First-principles data

According to r2SCAN, W-for-Al substitution at the (101)[010] symmetric tilt grain boundary in the θ phase CuAl2 (on the Al site under the strongest compression, 1 solute/0.92 nm²) (remark: not checked against measurements; a lower structure of the clean boundary exists) has a segregation energy from a substitutional site in bulk CuAl2 (negative if bound) of 0.43 eV.